Q: What does HSE06-D3(BJ) on r2SCAN+rVV10 geometries give for one O atom on defective freestanding ML 1H-MoS2 (single S vacancy in the top plane) (remark: barely checked against measurements)?
A: The binding energy (at its deepest site, against the free atom, positive if bound) is 6.82 eV, the energy relative to ½ O2 (at its deepest site) is -4.14 eV and the energy relative to an adatom on the pristine sheet (at its deepest site) is -3.61 eV.